OH-terminated amorphous HfO2 (6.7 OH nm⁻²), reaction O-H* + HfCp(NMe2)3 → O-Hf(C5H5)(NMe2)2* + HNMe2 (HfCp(NMe2)3 = (cyclopentadienyl)tris(dimethylamido)hafnium) at a full inhibitor layer of methanesulfonic acid (bound by MeSO3H + OH* → CH3SO3* + H2O; 4.2 per nm²), 1.19 nm² cell by HSE06-D3(BJ)//r2SCAN+rVV10 (remark: not checked against measurements; a product has no bond to the surface, and might desorb; a surface atom is drawn up, over an unknown barrier; one patch of a glass that a learned potential made) -> energy change of reaction from isolated reactants to adsorbed products 0.35 eV, energy of the separated products relative to the separated reactants 0.26 eV
otherwise H-terminated 1 ML Ge on Si(001)-(2×1), reaction AsHC(CH3)3* → AsH2* + CH2C(CH3)2(g) (β-hydride elimination; the group's β H atom goes to the As atom that bore the alkyl) at the two atoms of one dimer (Ge-AsHC(CH3)3 and Ge-H), 2.36 nm² cell by HSE06-D3(BJ)//r2SCAN+rVV10 (remark: not checked against measurements) -> reaction energy ΔEr to the isolated products 1.24 eV, ΔE_rxn (adsorbed products, before desorption) 1.00 eV, desorption energy of the volatile product 0.24 eV
decomposition of surface-bound HCOOH to surface-bound CHOH and oxygen adatom on Ru(0001) by RPBE//rev-vdW-DF2 (remark: not checked against measurements) -> ΔE_rxn (species adsorbed separately) -0.15 eV
β-ZrF4(100) with one added ZrF4 unit, ligand transfer F* + Al(CH3)3 → CH3* + AlF(CH3)2, which hands CH3 to the added Zr atom (originally bonded to 6 F), 1.54 nm² cell by r2SCAN+rVV10 (remark: not checked against measurements; the product has a lower form) -> net reaction energy including product desorption, relative to the separated reactants 0.83 eV, energy to desorb the gaseous product 2.48 eV